Simulation summary

1. bare Mo(110) versus amorphous SiO2 with 4.1 OH per nm², initial uptake of MoCl5 after the inhibitor imidazole (100 Pa; a full layer wherever it stays), precursor at 10 Pa: transition-state theory on rev-vdW-DF2//r2SCAN+rVV10 (no better than guessing on published processes) (remark: this method missed its lab check on sticking probabilities; first steps on ideal surfaces, not a film's selectivity; one patch of a glass that a learned potential made; the slab has a lower form; this approach missed its lab check on selectivity; uptake on Mo(110) may be too high; uptake on SiO2 may be too low) base-10 logarithm of the uptake rate on Mo(110) relative to SiO2 at 250 °C 2.0, base-10 logarithm of the uptake rate on Mo(110) relative to SiO2 at 400 °C 2.5, base-10 logarithm of the uptake rate on Mo(110) relative to SiO2 at 550 °C 2.8